DFT results

1. AlOF (Pnma): r2SCAN shifted to the HSE06 gap n∞ 1.52, optical dielectric constant 2.31, refractive index at 589 nm 1.53, zero-frequency electronic birefringence Δn(0) 0.013, refractive-index anisotropy at 589 nm 0.013, Abbe no. 98
2. HfNI (Pmmn): r2SCAN+rVV10 shifted to the HSE06 gap n∞ 2.39, optical dielectric constant 5.71, refractive index at 589 nm 2.52, zero-frequency electronic birefringence Δn(0) 0.269, refractive-index anisotropy at 589 nm 0.344, lowest photon energy with direct absorption coefficient α_dir ≥ 1 μm⁻¹ 2.84 eV
3. orthorhombic KMnAuS₂ (Cmme): r2SCAN+rVV10 shifted to the HSE06 gap n∞ 2.44, optical dielectric constant 5.94, refractive index at 589 nm 2.68, zero-frequency electronic birefringence Δn(0) 0.242, refractive-index anisotropy at 589 nm 0.443, lowest photon energy with direct absorption coefficient α_dir ≥ 1 μm⁻¹ 2.59 eV
4. monoclinic CeBiFe₂O₆ (Pc): r2SCAN+U shifted to the HSE06 gap n∞ 2.32, optical dielectric constant 5.39, refractive index at 589 nm 2.42, zero-frequency electronic birefringence Δn(0) 0.025, refractive-index anisotropy at 589 nm 0.036, lowest photon energy with direct absorption coefficient α_dir ≥ 1 μm⁻¹ 2.37 eV
5. monoclinic LiTl₃Pa₂Se₆ (C2/m): r2SCAN+rVV10 shifted to the HSE06 gap n∞ 2.54, optical dielectric constant 6.47, refractive index at 589 nm 2.73, zero-frequency electronic birefringence Δn(0) 0.120, refractive-index anisotropy at 589 nm 0.134, lowest photon energy with direct absorption coefficient α_dir ≥ 1 μm⁻¹ 2.29 eV
6. Sr2BiCrO6 (C2/m): r2SCAN+U shifted to the HSE06 gap n∞ 2.20, optical dielectric constant 4.86, refractive index at 589 nm 2.40, zero-frequency electronic birefringence Δn(0) 0.047, refractive-index anisotropy at 589 nm 0.091, lowest photon energy with direct absorption coefficient α_dir ≥ 1 μm⁻¹ 2.30 eV
7. Cs8Ni3O8 (C2/m): r2SCAN+U+rVV10 shifted to the HSE06 gap n∞ 1.81, optical dielectric constant 3.29, refractive index at 589 nm 1.89, zero-frequency electronic birefringence Δn(0) 0.224, refractive-index anisotropy at 589 nm 0.305, lowest photon energy with direct absorption coefficient α_dir ≥ 1 μm⁻¹ 2.67 eV
8. hexagonal iron borate (P6₃/mmc): r2SCAN+U shifted to the HSE06 gap n∞ 1.89, optical dielectric constant 3.58, refractive index at 589 nm 1.99, zero-frequency electronic birefringence Δn(0) 0.025, refractive-index anisotropy at 589 nm 0.046, Abbe no. 10 [expt.: FeBO3 (calcite type, R-3c): refractive index 2.1 (single crystal, at 525 nm)]